First-principles data

- clean (10-10) surface of wurtzite ZnO, O atom (in MoO2; bonded to Mo, and to Zn of the surface; one of 2 alike) of the adsorbed product of the step MoO2Cl* → MoO2* + Cl* (earlier: MoO2Cl2 dissociates at its bond to Cl), surface coverage 0.75 nm⁻²: r2SCAN on r2SCAN+rVV10 geometries (remark: the product may have lower forms) ground-state Bader charge of O -0.99 e, final-state Bader charge of O, including the core-hole charge -0.65 e, ΔN_Bader of the adsorbate (core-hole state minus ground state, overestimates charge transfer) 0.50
- InP3 (space group R-3m): r2SCAN + Boltzmann transport with electron-phonon scattering (remark: this method missed its lab check on Hall coefficients for a constant mean free path) ordinary RH (B ∥ a, B → 0, 295 K) -44.9 ×10⁻¹⁰ m³/C, low-field ordinary Hall coefficient RH at 295 K for B ∥ c -41.7 ×10⁻¹⁰ m³/C, directionally averaged low-field Hall coefficient R0 at T = 295 K -43.8 ×10⁻¹⁰ m³/C, μ_Hall (295 K, e-ph scattering only, from direction-averaged quantities) 54 cm²/Vs